Calculated properties

HSE03 run on 1T-TaTe₂ in No. 164 finished: N(E) within ~0.2 eV of E_F = 0.513 states/eV per atom, average band velocity magnitude at E_F = 5.852 10⁵ m/s
r2SCAN-L run on Fe₂Pd₃Ni in No. 12 finished: N(E) within ~0.2 eV of E_F = 0.861 states/eV per atom, spin polarization near the Fermi level = -69.52 %, maximum local spin moment = 3.088 μ_B
r2SCAN+D3(BJ) run on NbWS₄ in No. 10 finished: N(E) within ~0.2 eV of E_F = 0.514 states/eV per atom
HSE06 run on Cu₂NiAl₃ in No. 123 finished: N(E) within ~0.2 eV of E_F = 0.150 states/eV per atom